La2Pd2Tl (space group P4/mbm) (at 4.5 GPa) was studied in HSE (remark: doubtful), where its density of states within about 0.2 eV of the Fermi energy equals 0.326 states/eV per atom.
Within r2SCAN+rVV10, SnNi3 (space group I4/mmm, no. 139) is found to have a density of states within about 0.2 eV of the Fermi energy of 0.907 states/eV per atom.